With r²SCAN, we obtain for Co on Ge's site in zinc-blende GeSi (F-43m) (ordered model, charge -1) (remark: rough, as its electronic state depends on the k-points; rough, as its distortion may be an artifact of one k-point) a minimum cobalt–silicon separation r_min of 2.18 Å, a spring constant for stretching between cobalt and the closest silicon atom of 9.8 eV/Å², a Co–Si distance (2nd to 3rd nearest Si atoms) of 2.20 Å, a bond-stretching force constant between cobalt and each of its 2nd to 3rd closest silicon atoms of 7.9 eV/Å², a distance between Co and its 4th closest Si neighbour of 2.21 Å and a k_stretch(Co–Si) for the 4th nearest Si of 9.1 eV/Å².